formula, space group, system, theory, remark, result
Ta2WMo, P4/mmm, -, r2SCAN meta-GGA, -, mean density of states in a window of roughly ±0.4 eV centred on E_F 0.750 states/eV per atom
ordered Mg₀.₅Hg₀.₅Se, No. 123, -, TASK, -, mean density of states in a window of roughly ±0.4 eV centred on E_F 0.202 states/eV per atom
Nb₃V₂Zn, No. 65, -, GGA-PBEsol, -, "mean density of states in a window of roughly ±0.4 eV centred on E_F 1.169 states/eV per atom; G_H 44.29 GPa; VRH Young's modulus 122.8 GPa; maximum zone-centre phonon frequency ω_max of the modelled cell 265.2 cm^-1; E_mix (ref. V₅Zn and Nb₅Zn, both Cmmm) 38.67 meV atom⁻¹; ν (Hill average) 0.386"
Fe₃N₂, No. 139, "+1.5% strain along [100], no Poisson relaxation", SCAN, "not the ground state; doubtful: the cells may be in different spin or electronic states, so their differences needn't come from the stated change", mean density of states in a window of roughly ±0.4 eV centred on E_F 0.720 states/eV per atom; highest spin moment of any atom 3.124 Bohr magnetons
Cu3AsS4, P-43m, -, r2SCAN-L, -, mean density of states in a window of roughly ±0.4 eV centred on E_F 0.418 states/eV per atom
Hf₆InN₂Sc, No. 38, -, r2SCAN+SOC, -, mean density of states in a window of roughly ±0.4 eV centred on E_F 0.568 states/eV per atom
Ga₂In₂N₂PSb, No. 6, -, GGA-PBEsol, -, mean density of states in a window of roughly ±0.4 eV centred on E_F 0.156 states/eV per atom; G_H 33.18 GPa; VRH Young's modulus 87.81 GPa; maximum zone-centre phonon frequency ω_max of the modelled cell 526.7 cm^-1; ν (Hill average) 0.323; polycrystalline P-wave velocity 4.592 km/s
Al₂B₆Mg, No. 166, -, GGA-PBEsol, -, "mean density of states in a window of roughly ±0.4 eV centred on E_F 0.106 states/eV per atom; G_H 132.8 GPa; VRH Young's modulus 320.5 GPa; maximum zone-centre phonon frequency ω_max of the modelled cell 950.5 cm^-1; E_mix (ref. AlB₂ and MgB₂, both P6/mmm) -33.83 meV atom⁻¹; ν (Hill average) 0.206"